DFT results

Within PBEsol, the neutral Mg vacancy in InRh₂Mg (space group P4/mmm) (32-atom simulation cell, with respect to the elemental phases) (remark: doubtful) is found to have a defect formation enthalpy ΔHf of 3.6 eV.

Within PET-OMat-S (machine-learned potential), neutral Au on the Mg site (next to 5 Au, 4 Mg and 4 Zr) in Au₂ZrMg₃ (space group Pmc2₁) (24-atom simulation cell, with respect to the elemental phases) is found to have a defect formation enthalpy ΔHf of -0.2 eV.

Within LDA, the neutral In vacancy in GaInF₆ (space group P-31c) (48-atom simulation cell, with respect to the elemental phases) (remark: doubtful: it includes the strain energy of another functional's geometry) is found to have a defect formation enthalpy ΔHf of 13.6 eV.

The neutral Ni vacancy in Ni₂PdS₄ (space group I4₁/amd) (28-atom simulation cell, with respect to the elemental phases) was studied in HSE06 (remark: doubtful: it includes the strain energy of another functional's geometry), where its defect formation enthalpy ΔHf equals 3.4 eV.

The neutral Ta vacancy in Mo₇Ta (space group P4/mmm) (supercell size: 32 atoms, chemical potential limit: Ta-rich) was studied in r2SCAN, where its defect formation enthalpy ΔHf equals 4.1 eV.

A neutral Se vacancy (4-fold site) in Co4PdSe8 (space group I-4m2) (26-atom cell, from the pure elements) was studied in r2SCAN+rVV10 (remark: doubtful: it includes the strain energy of another functional's geometry), where its defect formation enthalpy ΔHf equals 2.4 eV.

Within r2SCAN+SOC, neutral Au on the Zn site (site 3 of 3) in Zn₅Au₄Y₂ (space group Fmmm) (33-atom simulation cell, with respect to the elemental phases) (remark: doubtful: it includes the strain energy of another functional's geometry) is found to have a defect formation enthalpy ΔHf of 0.2 eV.

Neutral interstitial U in uranium arsenide (UAs) (space group Fm-3m) (supercell size: 32 atoms, chemical potential limit: As-rich) was studied in LDA (remark: doubtful: it includes the strain energy of another functional's geometry), where its defect formation enthalpy ΔHf equals 2.5 eV.

Within r2SCAN, a neutral Ga vacancy in HfRh2Ga (space group I4/mmm) (32-atom cell, from the pure elements) is found to have a defect formation enthalpy ΔHf of 2.7 eV.

Within r2SCAN, a neutral I interstitial in TiBr2I (space group Amm2) (32-atom cell, from the pure elements) (remark: doubtful: it includes the strain energy of another functional's geometry) is found to have a defect formation enthalpy ΔHf of 1.7 eV.

Within SevenNet-l3i5+D3(BJ) (machine-learned potential), the neutral O vacancy (next to 1 Si) in Zn₂Si₃O₈ (space group C2/m) (39-atom simulation cell, with respect to the elemental phases) is found to have a defect formation enthalpy ΔHf of 3.9 eV.

Within vdW-DF2, a neutral Te vacancy (next to 3 Cr) in InCr3VTe8 (space group R3m) (26-atom cell, from the pure elements) (remark: doubtful: it includes the strain energy of another functional's geometry) is found to have a defect formation enthalpy ΔHf of 1.7 eV.

Within HSE06, a neutral Cd vacancy (4-fold site) in Cd2OS (space group Pnma) (32-atom cell, from the pure elements) (remark: doubtful: it includes the strain energy of another functional's geometry) is found to have a defect formation enthalpy ΔHf of 4.7 eV.

A neutral Cl-on-Pb antisite in La2PbCl2 (space group P-3m1) (30-atom cell, from the pure elements) was studied in r2SCAN+D3(BJ), where its defect formation enthalpy ΔHf equals -1.0 eV.

Within mBEEF, a neutral Se vacancy (site 1 of 4) in KLaGeSe4 (space group P21) (28-atom cell, from the pure elements) (remark: doubtful: it includes the strain energy of another functional's geometry) is found to have a defect formation enthalpy ΔHf of 1.6 eV.

Neutral vanadium on the Mn site (next to 6 Mn and 8 V) in Mn₃V₂Ta (space group P4/mmm) (24-atom simulation cell, with respect to the elemental phases) was studied in MACE-MPA-0 (machine-learned potential), where its defect formation enthalpy ΔHf equals 0.6 eV.

Neutral Pt on the Se site (site 3 of 4) in a sheet of PtHf₂Se₄Te₂ (27-atom simulation cell, with respect to the elemental phases) was studied in PBEsol, where its defect formation enthalpy ΔHf equals 1.6 eV.

Within r2SCAN, a neutral N vacancy (site 1 of 5) in In3Al3N5P (space group Cm) (36-atom cell, from the pure elements) is found to have a defect formation enthalpy ΔHf of 2.8 eV.

Within LDA, the neutral Bi vacancy (site 1 of 2) in InBi₃Te₆ (space group Cmc2₁) (40-atom simulation cell, with respect to the elemental phases) (remark: doubtful: it includes the strain energy of another functional's geometry) is found to have a defect formation enthalpy ΔHf of 1.5 eV.

The neutral Sc vacancy in ScYLa₂ (space group Cm) (36-atom simulation cell, with respect to the elemental phases) was studied in PET-MAD-S 1.6 (machine-learned potential), where its defect formation enthalpy ΔHf equals 1.1 eV.

Within HSE06, the neutral Zn vacancy in ZnPd₆W (space group P4/mmm) (32-atom simulation cell, with respect to the elemental phases) (remark: doubtful: it includes the strain energy of another functional's geometry) is found to have a defect formation enthalpy ΔHf of 2.4 eV.

Within PET-MAD-S 1.6 (machine-learned potential), the neutral La vacancy (site 3 of 5) in AlYLa₁₄ (space group P4/mmm) (32-atom simulation cell, with respect to the elemental phases) is found to have a defect formation enthalpy ΔHf of 1.4 eV.

Within HSE06, neutral P on the As site in Al₂Ga₂P₃As (space group C2) (32-atom simulation cell, with respect to the elemental phases) (remark: doubtful: it includes the strain energy of another functional's geometry) is found to have a defect formation enthalpy ΔHf of -0.2 eV.

Within HSE06, the neutral Sr vacancy in In₂Pd₄CaSr (space group P-6m2) (32-atom simulation cell, with respect to the elemental phases) (remark: doubtful: it includes the strain energy of another functional's geometry) is found to have a defect formation enthalpy ΔHf of 3.2 eV.